Calculated properties

compound, method, remark, Seebeck coefficient at zero doping and T = 300 K [μV/K], Seebeck coefficient at zero doping and T = 600 K [μV/K], Seebeck coefficient at zero doping and T = 900 K [μV/K]
rock-salt lanthanum phosphide, r2SCAN + SOC, "The undoped crystal's own electrons and holes change the coefficient by 10 μV/K or more up to 10¹⁹ per cm³ at 300 K, up to 10²⁰ at 600 K and up to 10²⁰ at 900 K, and the second set's often at heavier doping and lower temperature too. Those values, of which some even have their sign reversed, hang on the gap, and on giving electrons and holes the same relaxation time. r2SCAN usually makes a gap too narrow. HSE06 gives these bands a gap of 0.07 eV", -111, -66, -35